First-principles data

At the r2SCAN ΔSCF on r2SCAN+rVV10 geometries level, a Ti atom (in Cl3Ti; bonded to 3 Cl, and to S of the surface) of the adsorbed product of the step S-H* + TiCl4 → S-TiCl3* + HCl on sphalerite-type ZnS(110) with one H2S for each top-layer Zn, one third of them dissociated into SH and H (adsorbed at a surface density of 0.82 × 10¹⁴ per cm²) (remark: not checked against measurements; the surface is metastable, as it has a lower form; the product may have lower forms; less sure for a transition metal in a compound) shows an initial-state contribution to the Ti 2p3/2 core-level shift relative to Ti bonded to 4 Cl in gas-phase TiCl4 of -1.22 eV.